{"formula": "discandium trisulfide", "sg": "#71", "xc": "PET-OMAD-S (machine-learned potential)", "polycrystalline shear modulus in the Voigt-Reuss-Hill approximation [GPa]": 30.08, "Young's modulus E in the Hill approximation [GPa]": 71.79, "ν (Hill average)": 0.193, "polycrystalline longitudinal sound velocity [km s⁻¹]": 5.147, "transverse wave speed cT in a polycrystalline solid [km s⁻¹]": 3.174, "Debye temperature from elastic constants [K]": 379.7}
{"formula": "Ba2N2Br", "sg": "C2/c", "case": "-1.6% uniaxial strain along [100]", "xc": "N12", "calculated E_gap [eV]": 0.00}
{"formula": "potassium silver thallium iodide (K2AgTlI4)", "sg": "#10", "xc": "sX-LDA", "calculated E_gap [eV]": 2.98}
{"formula": "Cd4O8SiSn", "sg": "#10", "xc": "DFT-HSE06", "highest Γ-point phonon frequency of the simulation cell [1/cm]": 810.4}
{"formula": "titanium iridium cobalt germanide (TiIrCoGe)", "sg": "#119", "case": "+1% uniaxial strain along [001]", "xc": "DFT-r2SCAN", "strain energy per atom [meV atom⁻¹]": 1.040, "uniaxial tensile stress (negative in compression) [GPa]": 2.489}
{"formula": "AgAlCdMnO4", "sg": "#82", "xc": "DFT-HSE06", "formation enthalpy [eV atom⁻¹]": -1.71}
{"formula": "intermetallic Mg5PdIn", "sg": "#123", "xc": "DFT-HSE06", "minimum optical phonon frequency ω_min at the Γ point (imaginary modes negative) [1/cm]": 95.24}
{"formula": "Ti2HgCl4", "sg": "C2/m", "case": "at 2 GPa", "xc": "LDA (VWN)", "calculated smallest direct gap [eV]": 0.231}